Crystal & System & Theory & Remark & ⁹¹Zr isotropic hyperfine coupling constant [MHz] \\
\hline
monoclinic zirconia & pair made of aluminum replacing zirconium and an interstitial hydrogen atom, charge -1, spin 1/2, about C1 symmetry, nucleus: Zr with 7 O at 2.08 to 2.25 Å, 3.31 Å from the atom with the most spin & DD-PBE0 on HSE06 geometries & hardly checked against measurements for such a metal; this charge is never the stable one; much of the isotropic part may be the PAW potential's error; the isotropic part is numerically unsure by about 3 MHz; the orbital term is left out, and may be large; the isotropic part lacks core polarization & 23.1 \\